Calculated properties

* interface-adjacent O vacancy in the SiO2/4H-SiC(1-100) heterostructure, within a-SiO2, 4.6 Å beyond interface 2, first shell of 2 Si: r²SCAN (remark: one site in one model; not converged with the cell's size; the same calculation in HSE06 missed its lab check) E(+2/+1) − E_V in terms of the 4H-SiC valence band edge 1.20 eV
* interface-adjacent O vacancy in the Al2O3/4H-SiC(0001) heterostructure, 2.9 Å into amorphous Al2O3 from interface 1 (Si face, (0001), of 4H-SiC), site bonded to 3 Al: HSE (remark: one site in one model; includes a wider rearrangement of the stack; not converged with the cell's size; a lower structure may be missing; this method missed its lab check) E(+2/0) − E_V in terms of the 4H-SiC valence band edge 1.79 eV, depth of the +2/0 charge transition level below the conduction band edge of 4H-SiC 1.35 eV, +2/0 trap level above the valence band edge of amorphous Al2O3 3.66 eV, energy from the +2/0 transition level up to the amorphous Al2O3 CBM 1.77 eV